First-principles data

Compound & Symmetry & Theory & Result \\
\hline
Li₂BeP₄O₁₂ & P4̄2₁c & r²SCAN & mean atomic volume 11 A^3/atom \\
neodymium hydride oxide (NdHO) & Pnma & r²SCAN & ρ_calc 7.27 g/cc; energy above the convex hull of competing phases 12 meV atom⁻¹ \\